compound, space group, case, theory, result
SnSiP2, I-42d, on the lattice of ZnSiP2, DFT-r2SCAN, density of states N(E) averaged over approximately EF ± 0.2 eV 0.539 states/eV per atom
Ir2 W1, "C2/m, No. 12", on the lattice of WCo2, DFT-HSE06, density of states N(E) averaged over approximately EF ± 0.2 eV 0.474 states/eV per atom
gray As, "R3̄m, No. 166", +3% uniaxial strain along [11-20], rVV10, density of states N(E) averaged over approximately EF ± 0.2 eV 0.108 states/eV per atom; strain energy Es 4.779 meV/atom; longitudinal stress in uniaxial tension (+) or compression (−) 2.259 GPa
C40 VSi₂, -, -1% uniaxial strain along [0001], DFT-r2SCAN, density of states N(E) averaged over approximately EF ± 0.2 eV 0.525 states/eV per atom; strain energy Es 1.785 meV/atom; longitudinal stress in uniaxial tension (+) or compression (−) -4.755 GPa
Al5 As2 N1 Sb2, "R3m, No. 160", -, r2SCAN+D4, density of states N(E) averaged over approximately EF ± 0.2 eV 0.091 states/eV per atom
BaAgInGa2, Imm2, -, vdW-DF, density of states N(E) averaged over approximately EF ± 0.2 eV 0.398 states/eV per atom
TaN, P63/mmc, at 1.5 GPa, DFT-HSE06, density of states N(E) averaged over approximately EF ± 0.2 eV 0.169 states/eV per atom; average electron speed at the Fermi level 6.642 10⁵ m/s
SnPdTe3Se, P3m1, -, DFT (LDA), density of states N(E) averaged over approximately EF ± 0.2 eV 0.447 states/eV per atom
Mo1 Ta4 Ti1, "F4̄3m, No. 216", -, DFT-r2SCAN, density of states N(E) averaged over approximately EF ± 0.2 eV 1.296 states/eV per atom; polycrystalline shear modulus in the Voigt-Reuss-Hill approximation 50.43 GPa; Young's modulus E in the Hill approximation 138.6 GPa; C11 251.8 GPa; C12 149.8 GPa; C44 50.06 GPa
Cu1 Rh1 Ti1, "Cmcm, No. 63", -, DFT-PBEsol, density of states N(E) averaged over approximately EF ± 0.2 eV 0.444 states/eV per atom
Pb3HgTe4, P4/mmm, -, DFT (LDA), density of states N(E) averaged over approximately EF ± 0.2 eV 0.369 states/eV per atom
Al1 Pd5 Zn4, "P4/mmm, No. 123", -, r2SCAN+SOC, density of states N(E) averaged over approximately EF ± 0.2 eV 0.314 states/eV per atom
Sc3N, R-3c, on the lattice of Sc3O, DFT-PBEsol, density of states N(E) averaged over approximately EF ± 0.2 eV 1.272 states/eV per atom
Ge2 Ir1 Rh1 Sr1, "I4̄m2, No. 119", +0.5% biaxial strain in the (110) plane, LAK, density of states N(E) averaged over approximately EF ± 0.2 eV 0.248 states/eV per atom; strain energy Es 0.522 meV/atom; mean biaxial stress (tension positive) 0.943 GPa
Au1 Ba6 Mg1, "I4/mmm, No. 139", -, r2SCAN+rVV10, density of states N(E) averaged over approximately EF ± 0.2 eV 1.117 states/eV per atom
ordered Mo₀.₃₇₅W₀.₆₂₅, "Im3̄m, No. 229", -, AM05, density of states N(E) averaged over approximately EF ± 0.2 eV 0.534 states/eV per atom